DFT results

Calculations on a Ga atom (neighbours O at 1.80, 1.82 and 1.90 Å; nearest metal Ga at 2.95 Å; 1.76 Å from the defect) with the most spin in its sphere at an O vacancy (charge +1; the missing O was bonded to 2 Ga and 1 Zn; nearest metals Ga at 1.8 Å, Ga at 1.8 Å, Zn at 2.2 Å, Ga at 3.2 Å and In at 3.4 Å) in amorphous InGaZnO4 with a low mass density of 5.24 g cm⁻³ with r²SCAN (remark: a learned potential made the glass; this form is never the stable one in HSE06) yield a net s spin on the atom (in its PAW sphere) of 0.045 electrons, a net p spin on the atom (in its PAW sphere) of 0.065 electrons and a net d spin on the atom (in its PAW sphere) of 0.015 electrons.
With HSE06 ΔSCF on r²SCAN+rVV10 geometries, we obtain for a Hf atom (in C2H7HfO2S; bonded to 2 O and S, and to 2 O of the surface) of the adsorbed product of the step O-Hf(OMe)3* + H2S → O-Hf(OMe)2(SH)* + MeOH (earlier: Hf(OMe)4 monomer binds at O-H and loses OMe as MeOH) on α-cristobalite SiO2(101) with 4.9 Q³ silanols/nm² (adsorbed at an areal density of 0.61/nm²) (remark: its lab check passed, but had no case like this; its calibration, in a metal, may not carry over; the product may have lower forms; less sure for a transition metal in a compound) a core-level Hf 4f7/2 binding energy (from the vacuum level of the adsorbate-free surface, calibrated to one measured line) of 22.22 eV.